Mg/Ta-substituted SrZrO3 in the perovskite structure (1 Zr-site Mg and 2 Zr-site Ta per 8 f.u.), lowest-energy ordering found, zero-stress cell, space group P-1, pseudocubic lattice parameters a ≤ b ≤ c, single domain at 0 K under fixed strain by PBEsol (remark: the same calculation in r2SCAN+rVV10 missed its lab check) → lowest principal static k-value 34.5, second-largest principal static dielectric constant 37.9, max. principal static k-value 48.2
SiO2/Si3N4 stack, Si atom (bonded to 4 N at 1.66 to 1.84 Å; 2.9 Å from the defect's centre; 4.5 Å into the amorphous Si3N4 from the other interface) at a Si dangling bond (backed by three N) with Sb in place of the Si (charge 0; 6.6 Å into the amorphous Si3N4 from the interface) in a stack by PBEsol ΔSCF on HSE06 geometries (remark: atoms' shifts narrowly missed their lab check; one small model of the interface; the frozen core made Si's shifts 12% too large in test molecules) → Si 2p CLS vs. the same atom with the defect absent -0.21 eV, Si 2p core-level shift in the initial-state approximation, with respect to the same atom in the absence of the defect -0.16 eV, final-state component of the Si 2p CLS vs. the same atom in the defect-free cell -0.05 eV
an extra P atom in amorphous Ru46W28N26, relaxed from the largest voids, mean over sites by RPBE on r2SCAN geometries (remark: the same calculation in r2SCAN missed its lab check; a learned potential made the glass; the glass settled further at some sites; single hops understate the barrier to diffusion) → single-hop diffusion barrier, easiest hop 0.82 eV, solution energy at the saddle point of the lowest-barrier hop, relative to bulk P 0.32 eV
cubic boron arsenide (BAs) (F-43m), brittle cleavage parallel to the (111) crystallographic plane, cleavage plane with 2.07 Å layer spacing, B termination opposite As termination, 3.38 × 5.86 Å reconstructed surface cell by PBEsol on rescaled r2SCAN geometries (remark: not checked against measurements; may depend on the slab's thickness) → relaxed W_sep (two-surface total, lowest-energy r2SCAN geometry found) 3.42 J m⁻²
clean m-ZrO2(-111), C atom (bonded to 3 H and N; one of 6 alike) of intact adsorbed ZrCp(NMe2)3, adsorbate coverage of 0.75 per nm² by HSE06 ΔSCF on r2SCAN+rVV10 geometries (remark: its lab check passed, but had no case like this) → C 1s binding energy (referenced to the vacuum level of the adsorbate-free surface, calibrated to one measured line) 290.65 eV
wurtzite beryllium oxide, substitutional F on the O site, net magnetization 1 μB (q = 0), 0 μB (q = -1) by HISS (remark: one charge is never the lowest (negative U); this method missed its lab check) → (−/0) CTL above the VBM 8.19 eV, (−/0) CTL below the CBM 2.65 eV
(0001) face of beta-Si3N4 carrying 6.0 NH2 sites and 6.0 NH sites per nm², band of the umbrella of CH3 bonded to C (one mode per cell) at the reacting site after the step N-H* + Ru(EtCp)(dmpd) → N-Ru(EtCp)* + Hdmpd (dmpd = 2,4-dimethylpentadienyl), in-plane cell area of 1.5 nm² by rev-vdW-DF2 (remark: not checked against measurements; the product may have lower forms) → IR band intensity per simulation cell (electric field along the surface normal) 2.0 km/mol
N diffusion into the Al/Ni-terminated NiAl(110) surface, 5.7 N/nm² (4/cell), weakest-bound adatom, surface → subsurface (≤ 2.15 Å deep), most stable site of each, rest on the surface by BEEF-vdW + harmonic transition-state theory on rescaled rev-vdW-DF2 geometries and vibrations (remark: not checked against measurements) → log10 k (k in s⁻¹) at 200 °C -3.5, log10 k (k in s⁻¹) at 300 °C -0.6, log10 k (k in s⁻¹) at 400 °C 1.4
SiH3CH3* dissociation to SiH2CH3* + H* on the (112) face of Si-terminated tetragonal WSi2 carrying 4.8 CH3 per nm², in-plane cell area 1.24 nm² by optB88-vdW//rev-vdW-DF2 (remark: not checked against measurements; the surface itself rearranges) → reaction energy at infinite separation of the adsorbed species -0.22 eV
Al(C2H5)3 on the Al-terminated (110) surface of Al3Ti precovered with 7.1 Br/nm², in-plane cell area 1.4 nm² by rev-vdW-DF2 (remark: the surface itself rearranges; the layer has a lower arrangement that the search missed; the search may have missed a lower arrangement of the layer; may include a further rebuilding of the surface) → longest Al–C bond in the adsorbed species 1.99 Å, longest intra-adsorbate C-C bond length 1.54 Å
non-crystalline In–Ga–Zn oxide with [In]:[Ga]:[Zn] = 2:1:3, Zn atom (neighbours O at 1.96, 2.11, 2.15, 2.18 and 2.18 Å; nearest metal Ga at 2.84 Å; 2.64 Å from the defect) at interstitial H (charge +1; as a hydroxyl; nearest metals Zn at 2.4 Å, Ga at 2.4 Å, In at 2.4 Å, Zn at 2.6 Å and In at 2.7 Å) by r2SCAN (remark: not checked against measurements; a learned potential made the glass; includes a lasting rearrangement of the glass; without the cell's charged background, about 0.2 eV higher per unit of positive charge; with the core hole its sign may differ) → initial-state zinc 1s core-electron binding energy minus its mean value in the film without defects 0.26 eV, initial-state Zn 1s core-level binding energy shift relative to the same atom in the defect-free structure 0.50 eV
monoclinic IGZO (InGaZnO4) (P2/m), substitutional vanadium on the Ga site, Ga and Zn ordered in rows, charge 0, spin 1, about Cs symmetry, nucleus: Ga with 5 O at 1.87 to 2.15 Å, 3.09 Å from the atom with the most spin by PBEsol on HSE06 geometries → e²qQ/h for ⁶⁹Ga 7.16 MHz, spin-up minus spin-down electron count in the atom's Voronoi cell 0.013 electrons
amorphous In-Ga-Zn oxide (In:Ga:Zn = 1:2:1), Ga atom (bonded to 4 O; 3.85 Å from the defect) at an O vacancy with one H 3.9 Å away (charge -1; as H on metal; the missing O was bonded to 2 Ga and 1 Zn; the metals nearest to the vacant site are Ga at 1.3 Å, Ga at 2.1 Å, In at 2.1 Å, Ga at 3.3 Å and Ga at 3.4 Å) by HSE06 on r2SCAN geometries (remark: such values missed their lab check; a learned potential made the glass; metals trap two of the electrons, and in HSE06 such forms are almost never as stable as charge +1) → quadrupole interaction constant C_Q of the ⁷¹Ga nucleus 12.0 MHz
aluminum nitride (AlN), substitutional vanadium on the Al site, charge-state-specific ground-state geometry by HSE06 (remark: not checked against measurements) → relaxation volume for q = +1, EF at the VBM 1.4 Å3, defect relaxation volume in charge state +1 at EF = E_CBM 8.4 Å3, strain derivative of the defect formation energy, dE_f/dε, for biaxial tension in the (001) plane, q = +1, EF at the VBM 46 meV/%, formation energy strain slope, uniaxial tension ∥ [100], q = +1, EF − E_VBM = 0 16 meV/%
CuAu-I ordered In0.5Ga0.5As, complex formed by substitutional C on the As site and substitutional Sn on the In site, ordered model with (001) planes alternately In and Ga (mostly random in practice), defect charge 0, symmetry Cs by r2SCAN → average distance between the defect C and its 2 neighbouring Ga atoms in a supercell of 64 lattice sites sampled at a single k-point 2.086 Å, net integrated spin magnetization 0 Bohr magnetons
gas-phase dissociation IrCp(CO)(thf) → IrCp(thf) + CO, thf: tetrahydrofuran by PBE0-D3(BJ)//ωB97X-D3(BJ) (remark: not checked against measurements; a ground state's spin is unsure) → bond dissociation energy at 0 K 3.03 eV
pristine iridium (111) substrate, surface Ir atom (bonded to 9 Ir, and to Cl of the adsorbate; 0.1 Å above the adsorbate-free surface's top heavy atom; one of 2 alike) beside intact adsorbed NbCl5, adsorbate coverage of 0.98 per nm² by RPBE ΔSCF on r2SCAN+rVV10 geometries (remark: its lab check passed, but had no case like this) → Ir 4f7/2 core-level binding energy (CLBE, Fermi-level reference, aligned to one measured peak) 60.63 eV, Ir 4f7/2 core-level shift with respect to the substrate line -0.18 eV
hydroxylated, reconstructed SrO-terminated (001) surface of tetragonal SrTiO3, with OH bridging two Sr and lattice OH, after replacing 3.3 OH per nm² by Cl, surface area of 1.21 nm² per cell by r2SCAN+rVV10 → avg. Bader partial charge, added Cl on 2 Sr -0.79 e, mean Cl-Sr bond distance for added Cl coordinated to 2 Sr 2.915 Å
polar orthorhombic (Pca21) Hf0.5Zr0.5O2 with La on 12.5% of the cation sites and compensating vacancies on 3.12% of the O sites, clamped to the polar phase's (111) plane at 0% biaxial strain, in its own lowest orientation, one quasi-random Hf14Zr14La4O62 cell by r2SCAN+rVV10 (remark: not checked against measurements) → energy above the polar Pca2_1 film 0.0 meV per formula unit
Langmuir–Hinshelwood step cyclo[CCH2CH2CHCCHCH2CH](a) + O(a) → cyclo[CCHCH2CHCCHCH2CH](a) + OH(a) over Pt(111) by rev-vdW-DF2 (remark: not checked against measurements) → reaction energy at infinite separation of the adsorbed species -0.04 eV
α-alumina, substitutional Be on the Al site, net magnetization 2 μB (q = +1), 1 μB (q = 0) by DD-r2SCAN (remark: from an extrapolated curve; such barriers missed their lab check, and real ones can be far lower) → classical hole capture barrier at charge 0 from the configuration coordinate diagram 0.03 eV
gas-phase protonolysis TS for RhF5I + HI → RhF4I2 + HF, quartet spin surface by ωB97X-D3(BJ) → imaginary frequency magnitude 716 cm-1, sum of Hirshfeld charges on the atoms of the first reactant -0.27 e, excess of spin-up over spin-down electrons on the first reactant's atoms 3.02
Cu2O (Pn-3m), N on O's site next to N on O's site, in its lowest form at each charge by r2SCAN (remark: the spin is unsure; the supercell may bias an open shell's anisotropy; not checked against measurements) → lowest principal value of the defect elastic dipole, q = +1, Fermi energy at the valence-band maximum (expansion positive) -3.7 eV, elastic dipole tensor, middle principal component, q = +1, EF at VBM, positive if the defect expands the lattice -2.4 eV, maximum eigenvalue of the elastic dipole tensor Pij for q = +1 and EF = E_VBM (positive = expansive) -0.1 eV
bare (101)-oriented anatase TiO2 substrate, ordered monolayer of the carboxylic acid C12H24O3 (R-COOH → RCOO* + H*, R = 11-hydroxyundecyl, H* on a surface anion), 2.58 × 10¹⁴ molecules/cm², 1 per cell by r2SCAN+rVV10 on rev-vdW-DF2 geometries (remark: not checked against measurements) → ΔE_rxn per molecule (vs uncoated surface + gas, negative if favourable) -2.41 eV